Q: What does DD-PBE0 give for an O vacancy filled by one H in amorphous In-Sn-Zn oxide, In:Sn:Zn atomic ratio 4:1:1 (Fermi level at the conduction band minimum (CBM), statistics over 11 possible electron trap sites) (remark: a learned potential made the glass; not checked against measurements)?
A: The percentage of sites whose stable charge state is +1 is 100 %.